DFT results

When interfacial Bi in the Cu(111)/Ti-TiN(111) coincidence interface (Ti-terminated TiN) (minimum-energy interstitial site, 1 solute atom/0.66 nm², supercell matching 4:3 surface cells, rotation θ = 30°, ε(TiN) = -2.4%, -2.4%) is calculated with r²SCAN (remark: not checked against measurements; an idealized interface, with no sites tried inside the TiN), the E_seg vs. substitutional solute in bulk Cu (E_seg < 0: segregation favored) is 0.92 eV.
When the proton dissociation step [Fe(C6H5N3)(H2O)5]^2+ <=> [Fe(C6H4N3)(H2O)5]^+ + H^+ in water (ligand, in any protonation state: benzotriazole) is calculated with LC-ωPBE-D3(BJ)/SMD//B3LYP-D4 with no outer waters and a literature proton hydration energy (remark: the same calculation in ωB97M-V/SMD missed its lab check; the method's mean absolute error on like measurements is 4.1 log units), the acidity constant pK_a at 25 °C is 8.5.
When V_O defect in amorphous InGaZnO4 generated with a cooling rate of 3 K/ps (mean of the values at the individual sites) is calculated with DD-PBE0 + transition-state theory with r²SCAN prefactors (remark: a learned potential made the glass; not checked against measurements), the log10 of the vacancy jump rate in Hz at 100 °C, lowest-barrier jump, charge state +2 is 3.5, the log10 of the vacancy jump rate in Hz at 250 °C, lowest-barrier jump, charge state +2 is 6.2 and the log10 of the vacancy jump rate in Hz at 400 °C, lowest-barrier jump, charge state +2 is 7.7.
We ran RPBE//rev-vdW-DF2 on the reaction CH3C(C)CH2* → CH3C(C)CH* + H* on Al/Ni-terminated NiAl(110) (remark: not checked against measurements) and found that its reaction energy E_rxn, non-interacting separate adsorbates is 0.34 eV.
We ran rev-vdW-DF2//r²SCAN+rVV10 on the reaction SiHCl(g) + H* → SiH2Cl* (insertion in a surface bond) at a surface Si atom on H-covered Si(110) (1.25 nm² cell) (remark: not checked against measurements) and found that its pre-reaction adsorption energy, negative when bound is -0.69 eV and its reaction energy ΔE, separated reactants → product is -2.18 eV.
When H2O adsorbed on a full inhibitor layer of pivalic acid (bound by tBuCOOH → C5H9O2* + ½ H2; 3.4 per nm²) on bare Cu(111) slab (supercell area of 1.48 nm²) is calculated with transition-state theory on r²SCAN+rVV10 (remark: this method missed its lab check on layers' densities and losses), the Arrhenius activation energy of molecular desorption at 250 °C is 1.08 eV, the base-10 logarithm of the Arrhenius A factor for non-dissociative desorption in s⁻¹ at 250 °C is 16.7, the log10 of the molecular desorption rate constant in s⁻¹ at 150 °C is 3.8, the log10 of the molecular desorption rate constant in s⁻¹ at 250 °C is 6.3, the log10 of the molecular desorption rate constant in s⁻¹ at 350 °C is 8.0 and the log10 of the molecular desorption rate constant in s⁻¹ at 450 °C is 9.2.
When the aqueous cleavage of the Si-O bond of Si(OSi(OH)3)(OH)2-OSi(OH)3 (a cluster model of SiO2) by HF with H3O⁺ (associative route in 1 M pre-associated etchant with 3 extra explicit solvent waters, an alternative to the lowest-lying route located) is calculated with r²SCAN-D4/SMD//B3LYP-D4 (remark: this method missed its lab check), the maximum Gibbs energy rise from the reactants or any minimum to a later transition state at 25 °C is 50.2 kJ/mol.
When gaseous SO2 (name: sulfur dioxide) is calculated with binary-encounter-Bethe (BEB) theory on Hartree-Fock orbitals with an ωB97M-V threshold (remark: not checked against measurements), the total electron-impact ionization cross section at 200 eV is 4.29 Å², the total electron-impact ionization cross section at 500 eV is 2.69 Å² and the total electron-impact ionization cross section at 1000 eV is 1.67 Å².
We ran r²SCAN on SiGe (space group F-43m) doped with Ga to 1.5×10²¹ cm⁻³ (6.25% substitution of Ge) (ordered-alloy model without spin-orbit coupling, periodic arrangement of neutral dopant atoms, undoped bulk r2SCAN cell dimensions) (remark: not checked against measurements) and found that its EV − EF (undoped host with the same number of holes in jellium) is 0.448 eV.
When a surface O atom (bonded to Si, and to Nb of the adsorbate; 0.1 Å below the adsorbate-free surface's top heavy atom) beside reacted Nb(NtBu)(NEt2)3 (turned into C16H41N4Nb (with H2 from the slab, on O)) on α-cristobalite SiO2(101) with 4.9 Q³ silanols/nm² (coverage 0.61 × 10¹⁴ cm⁻²) is calculated with PBEsol ΔSCF on r²SCAN+rVV10 geometries (remark: its lab check passed, but had no case like this; other products may be lower), the O 1s core-electron binding energy (CEBE) from the adsorbate-free substrate's vacuum level on a scale anchored to one measured line is 536.47 eV and the O 1s relative binding energy (substrate line set to zero) is -1.47 eV.
We ran PBE0-D3(BJ) on the gas-phase reaction Al(CH3CH(CH2)CH3)2Cp → AlCp + CH3CH(CH3)CH2CH2CH(CH3)CH3 (remark: not checked against measurements) and found that its reaction enthalpy ΔrH at T = 298 K is 32.6 kJ/mol and its entropy change of the reaction at 298 K and 1 bar is 143 J/(mol K).
When a complex of Al-site Mg and O-site C (Mg_{Al}–C_{O}) in α-Al2O3 in R-3c (charge +1, C1 symmetry, atom: the defect's Mg, with 5 O and 1 C as neighbours) is calculated with r²SCAN, the maximum eigenvalue of the atom's 3×3 on-site Hessian block (all other atoms frozen) is 26.1 eV/Å², the second-largest eigenvalue of the single-atom Hessian (all other atoms frozen) is 13.1 eV/Å² and the self-force constant along the softest principal axis with the rest of the lattice frozen is 12.0 eV/Å².
We ran PBEsol on r²SCAN+rVV10 geometries on an interstitial O at the 180° domain wall on (010) in polar orthorhombic (Pca21) HfO2 (Pbca-type wall (tetragonal X2⁻ mode changes sign, polar layers in register), net charge -2, defect at fractional position (0, 0, 0.5) of the nonpolar parent, wall area 53 Å² per defect) (remark: not checked against measurements; the defect partly reverses its neighbours; the defect changes its form as the wall passes; uncorrected for its images' field, which can attract the wall) and found that its absolute energy difference between the two domains is 0.000 eV.
When Si-site Gd (Gd_{Si}) in zircon (ZrSiO4) is calculated with HSE (remark: a charge may not be stable; the host's gap may be too narrow; not checked against measurements; 4f levels left out), the (0/+) level relative to the valence band maximum is 1.76 eV, the (0/+) level's depth below the conduction band minimum is 4.69 eV, the (-/0) level relative to the valence band maximum is 1.79 eV and the (-/0) level's depth below the conduction band minimum is 4.66 eV.
When N₂H₄* → 2 NH₂* on Br-precovered Mo(110) (3.6 Br/nm²) (in-plane cell area 1.12 nm²) is calculated with rev-vdW-DF2, the N–N distance at the transition state (breaking bond) is 1.80 angstrom, the imaginary frequency of the transition state (magnitude, rigid slab) is 544 cm-1, the q_ads(TS), net Bader charge is -0.20 e and the ΔZPE‡ (forward) is -0.11 eV.
When h-BN-like Al0.67Sc0.33N with 8.33% La substitution on the cation sublattice, layers constrained to be planar (epitaxially strained to the (0001) plane of the wurtzite phase at +2% biaxial strain, single Al28Sc16La4N48 SQS) is calculated with r²SCAN+rVV10, the effective coordination of N atoms is 3.6 and the average bond length of N is 1.968 angstrom.
We ran ωB97M-V//ωB97X-D3(BJ) on the gas-phase dissociative electron attachment e⁻ + W(NtBu)(NMe2) → W(NMe2) + NtBu⁻ (remark: not checked against measurements; far from the other functionals; a ground state's spin is unsure) and found that its 0 K thermochemical threshold energy is 4.83 eV.
When the gas-phase reaction BCl3(thf) → BCl3 + THF (thf: tetrahydrofuran) is calculated with CCSD(T)//PBE0-D3(BJ), the bond strength as the dissociation enthalpy at T = 298 K is 76.8 kJ/mol.
We ran ωB97M-V//ωB97X-D3(BJ) on gaseous TiF(NH3) (name: amminefluorotitanium) (remark: not checked against measurements) and found that its VDE (anion) is 0.53 eV.
When an O atom (bonded to C and Hf; one of 4 alike) of gaseous tetrakis(tert-butoxo)hafnium (Hf(OtBu)4) (gas phase, single molecule) is calculated with r²SCAN ΔSCF on r²SCAN+rVV10 geometries (remark: its lab check passed, but lacked some of these elements), the binding energy Eb of the oxygen 1s level with respect to the vacuum level on a scale anchored to one measured peak is 536.22 eV, the XPS chemical shift of O 1s vs. O bonded to 2 H in H2O(g) is -3.68 eV, the initial-state part of BE(O 1s) − BE(1s of O bonded to 2 H in H2O gas) is -0.95 eV and the final-state relaxation contribution to the O 1s chemical shift from oxygen bonded to 2 hydrogen atoms in the free H2O molecule is -2.73 eV.
When a complex of an interstitial H atom and As at a substitutional site (H_{i}–As_{Ge}) in diamond-cubic Ge (at the measured lattice, charge 0, atom: Ge with 3 Ge at 2.44 to 2.46 Å and 1 As at 2.47 Å, 2.5 Å from the defect) is calculated with r²SCAN, the Ge Bader charge q (ground state) is 0.11 e and the change in Ge Bader charge relative to the perfect crystal is 0.11 e.
We ran ωB97X-D3(BJ) on the reactant complex of the gas-phase protolysis WF6 + (CH3)2NNH2 → W(CH3N(CH3)NH)F5 + HF (singlet) and found that its ΔS with respect to the free reactants at 298 K and 1 bar is -177.8 J/(mol K) and its Hirshfeld partial charge summed over the first reactant's atoms is -0.25 e.
When cyclo[CH2CH2CH2CH2CH]* → cyclo[CH2CH2CH2CHCH]* + H* on Ru(10-15) is calculated with RPBE//rev-vdW-DF2, the ETS − EIS, with the adsorbed reactant as initial state is 0.10 eV.
We ran r²SCAN + T-matrix and Boltzmann transport on P-site Ge (Ge_{P}) in zinc-blende BP (-1 charge state, 1 × 10²⁰ defects per cm³, excluding phonon scattering by free carriers) (remark: this method missed its lab check on dopants that give free carriers) and found that its avg. phonon-defect relaxation rate 1/τ_def (f = 1.5 THz) is 0.072 ns⁻¹, its avg. phonon-defect relaxation rate 1/τ_def (f = 2 THz) is 0.25 ns⁻¹, its avg. phonon-defect relaxation rate 1/τ_def (f = 3 THz) is 1.8 ns⁻¹, its avg. phonon-defect relaxation rate 1/τ_def (f = 4 THz) is 11 ns⁻¹, its avg. phonon-defect relaxation rate 1/τ_def (f = 6 THz) is 230 ns⁻¹ and its avg. phonon-defect relaxation rate 1/τ_def (f = 8 THz) is 91 ns⁻¹.